Simulation summary

According to HSE06, MgRuGa (space group Pmmm) (+1.6% (100) biaxial strain) (remark: without LO-TO splitting) has a highest phonon wavenumber at q = 0 (without LO–TO splitting) of 297 cm⁻¹. According to PET-OMat-S (machine-learned potential), KSrSb (space group F-43m) has a lattice thermal conductivity (κ_xx + κ_yy + κ_zz)/3 at 300 K of 2.555 W/m·K and an isotopically pure lattice thermal conductivity κ_pure at 300 K, averaged over x, y and z of 2.566 W/m·K. At the rSCAN level, NbPd2 (space group Cmcm) (remark: doubtful: it includes the strain energy of another functional's geometry) shows an E_f of -0.39 eV atom⁻¹. At the PET-OMAD-S (machine-learned potential) level, Al2PSb (space group P3m1) (+2% biaxial strain in the (0001) plane) shows a lowest Γ-point phonon frequency excluding acoustic modes (imaginary reported as negative) of 67.85 cm⁻¹.